When MnFe2Si (Pm-3m) is calculated with PET-OMat-S (machine-learned potential) (remark: not the ground state), the energy relative to the Fm-3m ordering is 76.18 meV/atom.
When TiNiCo6 (P4/mmm) (P4/mmm-type order, 67% pairs of dissimilar atoms) is calculated with EAM (force field), the energy relative to the Fm-3m ordering is -8.361 meV/atom.
We ran HSEsol on MgSnF6 (P4/mmm) (P4/mmm-type order, 67% pairs of dissimilar atoms) (remark: doubtful: it includes the strain energy of another functional's geometry) and found that its energy relative to the Fm-3m ordering is 84.29 meV/atom.
We ran MACE-MPA-0 (machine-learned potential) on NaMoIn2F6 (P4/mmm) (P4/mmm order with 67% unlike pairs) and found that its energy relative to the Fm-3m ordering is 56.03 meV/atom.
When Cs2NaScCl6 (P4/mmm) (P4/mmm-type order, 33% pairs of dissimilar atoms) is calculated with DFT-PBEsol, the energy relative to the Fm-3m ordering is 90.52 meV/atom.
When Ba2YAuO6 (P4/mmm) (P4/mmm-type order, 67% pairs of dissimilar atoms) is calculated with PET-OMAD-S (machine-learned potential), the energy relative to the Fm-3m ordering is 71.46 meV/atom.
When YPd2Bi (Pm-3m) is calculated with DFT (LDA) (remark: doubtful: it includes the strain energy of another functional's geometry), the energy relative to the Fm-3m ordering is 111.4 meV/atom.
When Ba2UCrO6 (P4/mmm) (P4/mmm-type order, 67% pairs of dissimilar atoms) is calculated with M06-SX (remark: doubtful: it includes the strain energy of another functional's geometry), the energy relative to the Fm-3m ordering is 69.37 meV/atom.